First-principles data

Hf1 O4 Zr1 [P2$_1$], B$_\text{Hf}$, atomically ordered alloy by r2SCAN meta-GGA -> shortest B–O separation, defect charge +3 1.41 angstrom, displacement of B from the lattice site in charge state +3 1.12 angstrom, shortest B–O separation, defect charge +2 1.44 angstrom, displacement of B from the lattice site in charge state +2 1.10 angstrom
ferroelectric LiTaO$_3$ [R3c], B$_\text{Ta}$ by r2SCAN meta-GGA (remark: this charge state isn't settled) -> shortest B–O separation, defect charge +4 1.38 angstrom, displacement of B from the lattice site in charge state +4 1.41 angstrom, shortest B–O separation, defect charge +3 1.38 angstrom, displacement of B from the lattice site in charge state +3 1.40 angstrom, shortest B–O separation, defect charge -2 1.40 angstrom, displacement of B from the lattice site in charge state -2 1.05 angstrom
tausonite (SrTiO$_3$), B$_\text{i}$ by HSE06 hybrid DFT -> shortest B–O separation, defect charge +3 1.36 angstrom
ferroelectric LiNbO$_3$ [R3c], B$_\text{Li}$ by HSE06 hybrid DFT -> shortest B–O separation, defect charge +2 1.41 angstrom, displacement of B from the lattice site in charge state +2 0.70 angstrom, shortest B–O separation, defect charge +1 1.39 angstrom, displacement of B from the lattice site in charge state +1 0.67 angstrom